Simulation summary

Compound	Symmetry	System	Theory	Remark	Electron effective mass [m_e]
Li4NF	I4_1/a, tetragonal	-	GGA-PBEsol	-	0.49
Cu4ICl3	P-43m	-	WC	-	0.19
ordered Cd0.5Zn0.5Se0.375Te0.625	Pm, monoclinic	-	r²SCAN	-	0.10
In2GaSe3	Cm, monoclinic	-	PBE+D3(BJ)	-	0.08
Al6As2PSb3	P31m	-	GGA-PBE	doubtful: the gap is so narrow that the bands may be inverted	0.11
ordered GaTe0.5Se0.5	P6_3mc, hexagonal	two-dimensional structure, 1-layer	r2SCAN+D3(BJ)	doubtful	0.17
Sb4SSe2Te3	Cm	-	r2SCAN+rVV10	doubtful: the gap is so narrow that the bands may be inverted	0.16
Sc2AlN3	Immm, orthorhombic	-	GGA-PBEsol	doubtful	0.30
Ag3In2BiO6	C2/m, monoclinic	-	PBE+D3(BJ)	-	0.95
Cd2ZnCuGe2O8	Pm	-	GGA-PBEsol	-	3.22
Ag2Ti3TeP6O24	R3, rhombohedral	-	SCAN	doubtful	4.68
ordered MoSe0.5S1.5	-	two-dimensional structure	GFN1-xTB (tight binding)	-	0.55